First-principles data

* InGa<sub>3</sub>Se<sub>2</sub>S<sub>2</sub> (P3m1, trigonal), +1.5% uniaxial strain parallel to [1-100]: MACE-MPA-0+D3(BJ) (machine-learned potential) (remark: without LO-TO splitting) highest zone-center phonon frequency 308 cm⁻¹
* Ag<sub>9</sub>InSnBi (Amm2, orthorhombic): MACE-MPA-0 (machine-learned potential) (remark: without LO-TO splitting) highest zone-center phonon frequency 120 cm⁻¹